First-principles data

Formula; Space group; System; Functional; Result
Sn3Ge5Se2Te6; Cm; neutral Se vacancy (next to 3 Ge and 3 Sn), 48-atom cell; N12; calculated gap between the highest occupied and lowest unoccupied levels 0.059 eV
Tl₃FeCl₅; No. 69; -; HSE; "calculated gap between the highest occupied and lowest unoccupied levels 2.994 eV; largest single-site spin moment (m_max) 3.520 Bohr magnetons"
Hf₃Zr₂S₈Te₂; -; niobium atom occupying a zirconium lattice site (next to 6 S) in a sheet, substituted fraction x = 1/4; rev-vdW-DF2; calculated gap between the highest occupied and lowest unoccupied levels 0.000 eV
Hf₂SeTe₃; No. 164; antimony atom occupying a selenium lattice site, substituted fraction x = 1/6; BEEF-vdW; calculated gap between the highest occupied and lowest unoccupied levels 0.000 eV
Ga7P3As2Sb2; Cm; N substituting for P (site 1 of 3), 1 in 9; r²SCAN; calculated gap between the highest occupied and lowest unoccupied levels 0.000 eV
In₇PAs₆; No. 1; silicon atom occupying an arsenic lattice site (site 2 of 6), substituted fraction x = 1/12; HSE; calculated gap between the highest occupied and lowest unoccupied levels 0.000 eV
Ti4AlN3; P63/mmc; C substituting for N (site 1 of 2), 16.7% C; r²SCAN; calculated gap between the highest occupied and lowest unoccupied levels 0.000 eV
Sb₄Te₃; No. 166; -; GGA-PBEsol; calculated gap between the highest occupied and lowest unoccupied levels 0.000 eV
CuIn₂PSe₂; No. 119; -; r²SCAN; calculated gap between the highest occupied and lowest unoccupied levels 0.095 eV
Sn₃PtS₄Se₄; No. 6; neutral missing tin atom (next to 2 S and 4 Se), supercell of 24 atoms; HSE06+D3(BJ); calculated gap between the highest occupied and lowest unoccupied levels 0.046 eV
Ta₂Nb₂As₅P₃; No. 8; neutral missing arsenic atom (next to 2 Nb, 3 P and 1 Ta), supercell of 36 atoms; r²SCAN; calculated gap between the highest occupied and lowest unoccupied levels 0.000 eV
Ag2ZnSnS3Te; P1; P substituting for Te, 1 in 4; GGA-PBEsol; calculated gap between the highest occupied and lowest unoccupied levels 0.000 eV
InSb; -; zinc atom occupying an indium lattice site, substituted fraction x = 1/16; DFT-LDA; calculated gap between the highest occupied and lowest unoccupied levels 0.000 eV
YAgSSe; No. 166; phosphorus atom occupying a sulfur lattice site, substituted fraction x = 1/8; HSE; "calculated gap between the highest occupied and lowest unoccupied levels 0.791 eV; total spin magnetic moment of the cell 0.999 Bohr magnetons; largest single-site spin moment (m_max) 0.257 Bohr magnetons"
Cs₃IrO₄; No. 139; -; HSE; "calculated gap between the highest occupied and lowest unoccupied levels 1.614 eV; largest single-site spin moment (m_max) 0.811 Bohr magnetons"
Ge₅Si₅C₂; No. 156; neutral missing silicon atom (next to 4 Si), supercell of 36 atoms; DFT-LDA; calculated gap between the highest occupied and lowest unoccupied levels 0.000 eV